Calculated properties

With DFT-HSE06, we obtain for orthorhombic InScAg2S4 (Imma) a theoretical least direct gap of 0.99 eV, a density of 5.29 g/cm³ and an energy above competing phases of 85 meV/atom.
Calculations on hexagonal Cr2NiO7 (P63/m) with r2SCAN+U yield a theoretical least direct gap of 2.25 eV.
Calculations on monoclinic Ta5TiC6 (C2/m) with DFT-r2SCAN yield a ratio of the second-greatest to the greatest of the three principal plasma energies of 0.99, a share of sunlight that a flat surface absorbs of 36 %, a transmittance of daylight through a film 200 nm thick of 0.00 %, a plasmonic quality −ε1/ε2 at 555 nm of 0.25, a reflectance at 555 nm of 43 % and a contrast of the reflectance between polarisations at 555 nm of 1 points.
With a fit to the RPA's screening (on r2SCAN's bands), we obtain for monoclinic Ag2SeO3 (P21/c) an inverse range of the screening of 1.41 Å⁻¹.
Calculations on monoclinic TaTiYO6 (Cm) with r2SCANh yield a theoretical band gap of 5.0 eV.
Calculations on the (111) facet of pyrochlore Sn2Gd2O7 with DFT-r2SCAN (remark: may be polar) yield a surface energy of 1.7 J/m2.
With r2SCAN's bands fitted to HSE06's (with spin-orbit coupling), we obtain for cubic InAuTi (F-43m) (temperature: 300, bands: hse06, carriers: holes, doping: 19) a band gap of the bands used, in HSE06 with spin-orbit coupling of 0.67 eV.
With DFT-r2SCAN, we obtain for monoclinic Ni9Li2Si3O16 (Cm) a bulk modulus of 199 GPa.
With DFT-r2SCAN, we obtain for orthorhombic WTaGe (Ima2) a shear modulus of 89 GPa and a Young's modulus of 237 GPa.
Calculations on tetragonal TaTiCN (P4/mmm) with DFT-r2SCAN yield a bulk modulus of 317 GPa.
Calculations on the (010) surface of Ag2MgGeS4 (Pc) with DFT-r2SCAN yield an ionization energy of 6.0 eV.
Calculations on monoclinic TcReTl2S4 (Cm) with a learned potential, on a structure that the potential relaxed and DFT didn't yield a volume by a learned potential, on a structure that it relaxed and DFT didn't of 23.94 Å³ per atom, a formation energy by a learned potential, on a structure that it relaxed and DFT didn't of -0.467 eV per atom and an energy above rivals by a learned potential, on a structure that it relaxed and DFT didn't of 62 meV per atom.
Calculations on AlSbO4 (P2/c) with DFT-r2SCAN yield a lattice thermal conductivity along a at 300 K by the Boltzmann equation in r2SCAN of 26.10 W/(m K), a lattice thermal conductivity along b at 300 K by the Boltzmann equation in r2SCAN of 20.77 W/(m K), a lattice thermal conductivity along c at 300 K by the Boltzmann equation in r2SCAN of 26.32 W/(m K), a free path beyond which half of the heat is carried at 300 K by the Boltzmann equation in r2SCAN of 101.3 nm, a mean lattice thermal conductivity with one isotope of each element at 300 K by the Boltzmann equation in r2SCAN of 24.58 W/(m K) and a share of the heat-carrying phonons' scattering that is by four-phonon collisions at 300 K by the Boltzmann equation in r2SCAN of 1.6 %.
Calculations on reidite (ZrSiO4) (I41/a) with DFT-HSE06 yield a theoretical least direct gap of 6.14 eV and a density of 5.19 g/cm³. As measured, it has a density of 5.19 g/cm³ (scheelite type).
Calculations on monoclinic Co2TeO3Cl2 (P21/m) with Boltzmann equation in r2SCAN+U+rVV10 yield a share of the lattice thermal conductivity that is tunnelling between modes at 300 K by the Boltzmann equation in r2SCAN+U of 9.47 % and a mean width of the phonons, as a share of their frequency, in r2SCAN+U with dispersion forces at 300 K of 2.8 %.
With DFT-r2SCAN, we obtain for tetragonal Y4AsS3 (I4/mmm) a volume of 22 Å³/atom.
Calculations on CaHf2N3 (P-3m1) with r2SCAN, from the optical spectrum yield a plasma energy of the free electrons of 4.58 eV.
With r2SCAN+rVV10, we obtain for the (110) facet of orthorhombic ZnCl2 (Ibam) an ionization energy of 8.0 eV.
With DFT-HSE06, we obtain for alpha-HgI2 (P42/nmc) (carriers: both) a complexity factor of the holes in HSE06 of 0.8, an assured complexity factor of the holes in HSE06 of 0.8, a least vertical distance from the holes' band to the next, near its edge, in HSE06 of 0.20 eV and a mean mass of the heavier carrier in HSE06 of 0.63 mₑ.
With r2SCAN, without spin-orbit coupling, over all directions, we obtain for PbCd2TiO6 (R3) a mean electron mass of 0.34 m_e.
With r2SCAN+rVV10, we obtain for the (10-11) facet of hexagonal Cu3CsSe3 (P63/mcm) a work function of 4.5 eV.
Calculations on hexagonal RhAlSr2O6 (P63/mmc) with DFT-r2SCAN yield a density of 5.67 g/cm³, an energy above competing phases of 22 meV/atom, a cohesive energy of 5.37 eV/atom and a states at Fermi level of 0.32 per eV per atom.
Calculations on K8ScS4 (F-43m) with r2SCAN+rVV10 yield an energy of formation of -1.1 eV/atom.
With r2SCAN+rVV10, we obtain for the (010) facet of monoclinic CdCuK2SiAs3 (Pm) a surface energy of 0.3 J/m2.